{"formula": "gaseous IrCl3(NH2)", "case": "name: amidotrichloroiridium", "xc": "ωB97X-D3(BJ)", "largest Cl–Ir–N bond angle [deg]": 143}